{"compound": "zincblende GaP", "space_group": "F-43m, #216", "system": "substitutional Te impurity at the P site next to a substitutional Zn impurity at the Ga site, in the q = 0 charge state", "method": "DFT (r2SCAN)", "remark": "such values missed their lab check, which had only other elements; one k-point can split like atoms by about 0.3 eV", "initial-state P 2p binding-energy shift from the perfect crystal (mean over 3 atoms 2.9 Å from the defect's centre) [eV]": -0.34, "initial-state Ga 2p binding-energy shift from the perfect crystal (mean over 3 atoms 3.3 Å from the defect's centre) [eV]": 0.22, "initial-state Ga 2p binding-energy shift from the perfect crystal (mean over 5 atoms 4.0 Å from the defect's centre) [eV]": -0.05, "initial-state Ga 2p binding-energy shift from the perfect crystal (mean over 3 atoms 4.7 Å from the defect's centre) [eV]": -0.14}